DFT results

ordered InP$_{0.4}$As$_{0.6}$ (Cm) by GFN1-xTB (tight binding) → volume 27.4 A^3/atom
Dy12Mn6Al (Im-3) by PBE → volume 23.9 A^3/atom